DFT-HSE06 gives the (100) surface of K2NaScF6 [I4/m] (8.9 Å film) a surface formation energy of 0.6 J/m2.
DFT-PBEsol gives Lu substituting for Sc in Sc$_2$Pt$_5$Ge [Pbam, No. 55] (1 in 8) a substitution energy of 0.1 eV.
r2SCAN-L predicts that Sc5Hf3N8 [R-3m] has an electronic density of states near the Fermi level (within about 0.4 eV) of 0.206 states/eV per atom.
vdW-DF-cx gives La$_2$MoO$_5$ [I4/m, No. 87] a maximum site-projected spin moment of 0.593 μB.
DFT-PBEsol predicts that Pb substituting for In (next to 3 As and 1 Sb) in In$_2$Al$_6$AsSb$_7$ [P3m1, No. 156] (1 in 6) (remark: doubtful) has a total spin magnetic moment of the cell of 0.167 μB and a maximum site-projected spin moment of 0.016 μB.
DFT-r2SCAN predicts that the Fe$_2$Nb$_2$O$_7$(110) surface [C2/m, No. 12] (10.0 Å film) has a net magnetic moment μ of 0.7 μB per atom.
DFT-PBEsol predicts that the (100) surface of Ca2Cu3O5 [Cmmm] (5.8 Å film) has a surface formation energy of 1.1 J/m2.
DFT (LDA) predicts that the Ge$_5$SSe$_3$Te(11$\bar{2}$0) surface [R3m, No. 160] (5.9 Å film) has an electron affinity (EA) of 4.5 eV.
DFT-HSE06 gives the In$_4$GaP$_4$Sb(100) surface [Imm2, No. 44] (8.4 Å film) an electron affinity (EA) of 3.7 eV.
DFT-PBEsol gives a neutral native Ta interstitial in Ta$_4$V$_2$C$_3$ [P3m1, No. 156] (36-atom cell, from the pure elements) a ΔE$_f$ of 10.2 eV.
vdW-DF2 predicts that the Au$_5$Zn$_2$(001) surface [C2/c, No. 15] (3.7 Å film) has a work function Φ of 4.3 eV.
DFT-PBEsol gives Cd$_4$HgSeTe$_4$ [I$\bar{4}$, No. 82] an elastic modulus C$_{44}$ of 19.96 GPa, an isotropic Poisson ratio (VRH) of 0.353, a longitudinal wave velocity of the polycrystalline aggregate of 3.164 km/s, a speed of sound (shear waves, polycrystal) of 1.509 km/s and a Θ$_D$ (elastic) of 157.6 K.
r2SCAN+rVV10 gives Au substituting for Ni in Zr$_5$NiSb$_3$ [P6$_3$/mcm, No. 193] (1 in 4) an electronic density of states near the Fermi level (within about 0.4 eV) of 0.591 states/eV per atom.
DFT-HSE06 gives Fr$_2$ScAgCl$_6$ [Fm$\bar{3}$m, No. 225] a bulk modulus K of 25 GPa.
r2SCAN+SOC gives Au$_8$In$_2$SnPbSb$_4$ [Cmmm, No. 65] (remark: doubtful: it includes the strain energy of another functional's geometry) a formation enthalpy of -0.1 eV atom⁻¹.
SOGGA gives the neutral B interstitial in Sc$_3$Pd$_{12}$Al [P4/mmm, No. 123] (32-atom cell, from the pure elements) (remark: doubtful: it includes the strain energy of another functional's geometry) a ΔE$_f$ of -1.7 eV.
DFT-r2SCAN gives neutral antisite Ca on the Ni sublattice in CaNi$_4$Au$_8$ [C2/m, No. 12] (26-atom cell) an average outward displacement of the defect's nearest neighbors of 0.113 Å and a maximum change in position of a host atom of 0.149 Å.
DFT-HSE06 predicts that Sb substituting for As (site 2 of 3) in Ga$_5$Al$_2$PAs$_6$ [I$\bar{4}$m2, No. 119] (1 in 12) has a calculated largest E$_g$ near the Fermi energy of 1.513 eV and a calculated energy of the lowest unoccupied state relative to the highest occupied state of 1.513 eV.
DFT-HSE06 gives Se substituting for I (site 2 of 3) in SnI$_2$ [C2/m, No. 12] (1 in 18) a calculated largest E$_g$ near the Fermi energy of 1.919 eV and a calculated energy of the lowest unoccupied state relative to the highest occupied state of 0.000 eV. When undoped SnI2 (C2/m) is measured, the band gap is 2.4 eV.
DFT-r2SCAN predicts that GaSiTe$_4$ [I$\bar{4}$, No. 82] has an electronic density of states near the Fermi level (within about 0.4 eV) of 0.614 states/eV per atom.
MACE-MPA-0 (machine-learned potential) predicts that the Rb$_2$Cd$_2$OSe$_2$(010) surface [C2/m, No. 12] (4.3 Å film) has a surface formation energy of 0.3 J/m2.
DFT-PBEsol predicts that Mo substituting for Mg (site 2 of 3) in modified spinel Mg$_2$SiO$_4$ (1 in 16) has a total spin magnetic moment of the cell of 2 μB.
DFT-r2SCAN predicts that MgAg$_4$Al$_2$ [R$\bar{3}$m, No. 166] has a V/N of 18 Å³ per atom.
DFT-PBEsol gives a neutral native Cu interstitial in La$_2$Ir$_4$CuGa$_3$ [P$\bar{4}$m2, No. 115] (30-atom cell, from the pure elements) a ΔE$_f$ of 1.4 eV.